Calculated properties

bare Cu(111) slab, HfCl4 adsorbed on a full inhibitor layer of diethyl disulfide (bound by Et2S2 → 2 C2H5S*; 2.7 per nm²), 1.48 nm² surface unit cell by rev-vdW-DF2//r²SCAN+rVV10 (remark: not checked against measurements) -> adsorption energy for molecular (undissociated) adsorption, negative if favourable -0.40 eV
amorphous SiO2 with 4.1 OH per nm², bis(ethylcyclopentadienyl)ruthenium adsorbed on a full inhibitor layer of octylphosphonic acid (bound by OctPO3H2 + OH* → PC8H18O3* + H2O; 4.1 per nm²), less one molecule per cell,, 1.45 nm² cell by r²SCAN+rVV10 (remark: not checked against measurements; one patch of a glass that a learned potential made; the reference layer relaxed to a lower form; the slab has a lower form) -> adsorption energy for molecular (undissociated) adsorption, negative if favourable -0.74 eV
amorphous Al2O3 film surface with an areal OH density of 7.2/nm², MoCl5 adsorbed on a full inhibitor layer of benzoic acid (bound by PhCOOH + OH* → C7H5O2* + H2O; 4.5 per nm²), 1.11 nm² surface unit cell by optB88-vdW//r²SCAN+rVV10 (remark: not checked against measurements; one patch of a glass that a learned potential made; the slab has a lower form) -> adsorption energy for molecular (undissociated) adsorption, negative if favourable -0.69 eV
bare Ru(0001) slab, tris(acetylacetonato)ruthenium adsorbed on a full inhibitor layer of bis(dimethylamino)dimethylsilane (bound by SiMe2(NMe2)2 → SiC6H17N2* + ½ H2; 1.9 per nm²), less one molecule per cell,, 1.57 nm² surface unit cell by rev-vdW-DF2//r²SCAN+rVV10 (remark: not checked against measurements; it binds more strongly between the inhibitors) -> adsorption energy for molecular (undissociated) adsorption, negative if favourable -1.19 eV
wurtzite CoO(0001) with 5.7 bridging OH per nm² (a model of cobalt's native oxide), H2O adsorbed on a full inhibitor layer of butylphosphonic acid (bound by BuPO3H2 → PC4H10O3* + H*; 2.8 per nm²), 1.40 nm² cell by optB88-vdW//r²SCAN+rVV10 (remark: r2SCAN+rVV10 missed its lab check on layers' densities and losses; includes a rearrangement of the surface; this method nearly closes the oxide's gap) -> adsorption energy for molecular (undissociated) adsorption, negative if favourable -0.59 eV
bare Mo(110) slab, MoCl5 adsorbed on a full inhibitor layer of (dimethylamino)dimethyl(octyl)silane (bound by SiMe2(nOct)(NMe2) → SiC12H28N* + ½ H2; 2.6 per nm²), 1.54 nm² surface unit cell by r²SCAN+rVV10 (remark: not checked against measurements; the adsorbed precursor is ionized, so this holds only at about one per cell) -> adsorption energy for molecular (undissociated) adsorption, negative if favourable -2.42 eV
amorphous HfO2 film surface with an areal OH density of 6.7/nm², tris(cyclopentadienyl)lanthanum adsorbed, 1.19 nm² surface unit cell by r²SCAN+rVV10 (remark: not checked against measurements; one patch of a glass that a learned potential made) -> adsorption energy for molecular (undissociated) adsorption, negative if favourable -1.62 eV
amorphous MoO3 with 4.1 OH per nm² (a model of molybdenum's native oxide), bis(ethylcyclopentadienyl)ruthenium adsorbed on a full inhibitor layer of aniline (bound by aniline + OH* → C6H6N* + H2O; 2.7 per nm²), 1.46 nm² cell by optB88-vdW//r²SCAN+rVV10 (remark: not checked against measurements; one patch of a glass that a learned potential made) -> adsorption energy for molecular (undissociated) adsorption, negative if favourable -1.28 eV
bare W(110) slab, H2 adsorbed on a full inhibitor layer of butyl(dimethylamino)dimethylsilane (bound by SiMe2(nBu)(NMe2) → SiC8H20N* + ½ H2; 2.0 per nm²), 1.48 nm² surface unit cell by optB88-vdW//r²SCAN+rVV10 (remark: r2SCAN+rVV10 missed its lab check on layers' densities and losses) -> adsorption energy for molecular (undissociated) adsorption, negative if favourable -0.12 eV
hydroxylated wurtzite ZnO(0001), with 5.6 bridging OH per nm², MoO2Cl2 adsorbed on a full inhibitor layer of butanethiol (bound by BuSH + OH* → C4H9S* + H2O; 5.5 per nm²), less one molecule per cell,, 1.44 nm² cell by r²SCAN+rVV10 (remark: not checked against measurements; it binds more strongly between the inhibitors; the polar slab has an unscreened field) -> adsorption energy for molecular (undissociated) adsorption, negative if favourable -0.41 eV
amorphous WO3 with 4.1 OH per nm² (a model of tungsten's native oxide), carrying the product of MoO2(acac)2 → MoO2(acac)* + acac*, H2 adsorbed, 1.46 nm² surface unit cell by r²SCAN+rVV10 (remark: not checked against measurements; one patch of a glass that a learned potential made; the precursor's own reaction is doubtful) -> adsorption energy for molecular (undissociated) adsorption, negative if favourable -0.07 eV
AlN(0001), with NH2 on three in four of the top Al atoms and NH3 on the rest, carrying the product of Mo(C6H6)2 → Mo(C6H6)* + C6H6, H2 adsorbed, 1.00 nm² surface unit cell by optB88-vdW//r²SCAN+rVV10 (remark: not checked against measurements; the polar slab has an unscreened field; the precursor's own reaction is doubtful) -> adsorption energy for molecular (undissociated) adsorption, negative if favourable -0.08 eV
bare cubic TaN(100), distorted, acetic acid adsorbed, 1.54 nm² surface unit cell by r²SCAN+rVV10 (remark: not checked against measurements; a structure isn't fully relaxed; the ideal slab's distortion is peculiar to this cell) -> adsorption energy for molecular (undissociated) adsorption, negative if favourable -1.80 eV
pristine NiSi(010) in the Pnma setting, where b is the smallest lattice parameter, bis(ethylcyclopentadienyl)ruthenium adsorbed on a full inhibitor layer of aniline (bound by aniline → C6H6N* + H*; 2.7 per nm²), 1.13 nm² surface unit cell by rev-vdW-DF2//r²SCAN+rVV10 (remark: not checked against measurements; the slab has a lower form) -> adsorption energy for molecular (undissociated) adsorption, negative if favourable -0.90 eV
disordered RuO2 layer on Ru(0001), with 3.8 OH per nm² (a model of ruthenium's native oxide), dimethylbis(methylcyclopentadienyl)hafnium adsorbed, 1.57 nm² cell by RPBE//r²SCAN+rVV10 (remark: not checked against measurements; its electronic state is in doubt; one patch of a glass that a learned potential made) -> adsorption energy for molecular (undissociated) adsorption, negative if favourable 0.98 eV
amorphous Ta2O5 film surface with an areal OH density of 4.7/nm², H2O adsorbed on a full inhibitor layer of ethanol (bound by EtOH + OH* → C2H5O* + H2O; 4.7 per nm²), 1.27 nm² surface unit cell by ωB97M-V//r²SCAN+rVV10 (remark: r2SCAN+rVV10 missed its lab check on layers' densities and losses; one patch of a glass that a learned potential made; the slab has a lower form) -> adsorption energy for molecular (undissociated) adsorption, negative if favourable -0.67 eV